Simulation summary

compound & space group & system & method & remark & result \\
\hline
rhombohedral Cu$_{4}$BaP$_{2}$ & R$\bar{3}$m, rhombohedral & - & PBEsol & - & ΔE$_{f}$ -0.4 eV per atom \\
LaYCu2 & Fm-3m & (110) surface, 12.4 Å film & r2SCAN & - & average nearest-neighbour interatomic distance 2.923 Å; extent of the slab's atomic coordinates along the surface normal 10.58 Å; shortest interatomic distance 2.870 Å \\
tetragonal Au$_{2}$Cs$_{3}$Br & P4/mmm, tetragonal & (101)-oriented surface, d$_{slab}$ = 8.0 Å & LDA & - & calculated minimum vertical band gap 1.399 eV \\
tetragonal AuNiBaP & P4/nmm, tetragonal & - & PBEsol & - & ΔE$_{f}$ -0.7 eV per atom \\
tetragonal GaZn$_{4}$Ca$_{5}$ & P4/mmm, tetragonal & (110)-oriented surface, d$_{slab}$ = 10.2 Å & HSE06 & doubtful: it includes the strain energy of another functional's geometry & γ$_{surf}$ 0.7 J/m² \\
orthorhombic AlIr$_{2}$Mg$_{2}$ & Immm, orthorhombic & (100)-oriented surface, d$_{slab}$ = 7.8 Å & HSE06 & doubtful: it includes the strain energy of another functional's geometry & γ$_{surf}$ 1.9 J/m² \\
BaScAgS2Se & Cmcm & (110) surface, 3.8 Å film & HSE06 & - & calculated minimum vertical band gap 1.979 eV \\
cubic yttrium hexaboride (YB$_{6}$) & Pm$\bar{3}$m, cubic & W$_\text{Y}$, 1 of 4 replaced & N12 & - & N(E) within ~0.4 eV of E$_{F}$ 0.185 states/eV per atom \\
tetragonal NiCo$_{2}$Y$_{3}$ & P4/mmm, tetragonal & (110)-oriented surface, d$_{slab}$ = 4.7 Å & HSE06 & doubtful: it includes the strain energy of another functional's geometry & γ$_{surf}$ 1.5 J/m² \\
tetragonal Mo$_{3}$Nb$_{2}$ & P4/mmm, tetragonal & (110)-oriented surface, d$_{slab}$ = 9.0 Å & PBEsol & - & γ$_{surf}$ 2.9 J/m² \\
monoclinic HfLa$_{2}$MgO$_{6}$ & P2$_{1}$/c, monoclinic & S$_\text{O}$ (site 1 of 3), 1 of 24 replaced & PBEsol & doubtful: two programs disagree under PBEsol & substitutional energy 3.9 eV \\
BaYPt2P2 & P-3m1 & - & HSE06 & doubtful: it includes the strain energy of another functional's geometry & ΔE$_{f}$ -1.4 eV per atom \\
TiC2O6 & P21/c & B substituting for C, 25% B & HSE06 & - & unit-cell edge length a 4.838 Å; cell length b 8.029 Å; mean dopant–neighbour distance over the 3 closest atoms 1.359 Å; volume change per atom 4.404 % \\
HfTaB4 & P6/mmm & (11-20) surface, 9.3 Å film & SevenNet-l3i5 (machine-learned potential) & - & γ$_{surf}$ 2.1 J/m² \\
AgMnSe2 & R3m & - & PBEsol & not the ground state & N(E) within ~0.4 eV of E$_{F}$ 0.544 states/eV per atom; DOS spin polarization near E$_{F}$ 20.58 %; highest spin magnetic moment among all atomic sites 3.634 μ_B \\
monoclinic AcCN$_{2}$F & P2$_{1}$/m, monoclinic & (010)-oriented surface, d$_{slab}$ = 12.3 Å & HISS & - & calculated minimum vertical band gap 5.012 eV \\